crystal  space group  case  lab value  method  energy of formation [eV/atom]
triclinic OsSbTe  P-1  treated as non-magnetic  -  r²SCAN+rVV10  -0.08
hexagonal YMoN2  P63/mmc  treated as non-magnetic  -  r²SCAN  -0.97
orthorhombic BaBiSe3  P212121  -  -  r²SCAN+rVV10  -1.23
cubic Cs2Pb2Se3  I213  -  -  r²SCAN+rVV10  -0.90
cubic ScV2Al20  Fd-3m  -  -  r²SCAN  -0.18
tetragonal Cu2MgSnTe4  I-42m  -  -  HSE  -0.45
rhombohedral Ge2Te3  R-3m  -  -  r²SCAN+rVV10  -0.01
rhombohedral Hf2BeAl3  R-3m  -  -  r²SCAN  -0.46
orthorhombic disodium selenate  Fddd  -  formation enthalpy -1080 kJ/mol, or -1.599 eV/atom (orthorhombic, 298 K)  r²SCAN+rVV10  -1.53
chalcopyrite MgSnAs2  I-42d  -  -  r²SCAN  -0.42
monoclinic WO3  P21/c  -  formation enthalpy -836.8 kJ/mol (298 K)  r²SCAN+rVV10  -2.33
hexagonal BiTa7O19  P-6c2  -  -  r²SCAN  -2.95
olivine-type Ca2GeS4  -  -  -  r²SCAN  -1.61
monoclinic Ga2Si2O7  C2/c  -  -  r²SCAN+rVV10  -2.62
triclinic Ba16TiSn7S32  P1  -  -  r²SCAN+rVV10  -1.76
orthorhombic ScTi2VC3N  Amm2  -  -  r²SCAN  -1.05